Simulation summary

| Compound | Space group | Method | Harmonic mean of the directional hole effective masses [m₀] |
|---|---|---|---|
| PbCdSSe | R3m | WC | 0.531 |